S substituting for Co at the coincidence interface of Si-terminated CoSi2(111) with N-terminated WC-type TaN(0001), solute on the most open Co site, one per 0.86 nm², 7:12 cell match, 10.9° rotation, TaN strain -2.2% and -2.2% by r²SCAN (remark: not checked against measurements; an idealized interface, with no sites tried inside the TaN; a lower structure may exist; the clean interface may be only metastable) => segregation energy from a substitutional site in bulk CoSi2 (negative if bound) -0.52 eV
Si substituting for Co at the Σ5 (310)[001] symmetric tilt grain boundary in fluorite CoSi2, substituting on the most compressed Co site, one antisite atom per 0.89 nm² by r²SCAN (remark: not checked against measurements) => segregation energy from a substitutional site in bulk CoSi2 (negative if bound) 0.78 eV